First-principles data

## InGaAl4P6 (P3m1)
r2SCAN results
remark: doubtful: the cell and its end members may not have kept one structure
energy of mixing from GaAl2P3 and InAl2P3 in the P3m1 structure: 3.773 meV/atom